Calculated properties

| compound | symmetry | method | wavelength (dip in reflectance) [nm] | reflectance (dip in reflectance) [%] |
|---|---|---|---|---|
| Sc2PtGa2 | P4/mbm | r²SCAN | 600 | 44 |
| ScVRh4Ga2 | P4/mmm | r²SCAN | 480 | 39 |